Simulation summary

| compound | space group | theory | theoretical band-gap energy [eV] |
|---|---|---|---|
| Mg15SnTe16 | I-43m | G0W0 with spin-orbit coupling | 2.63 |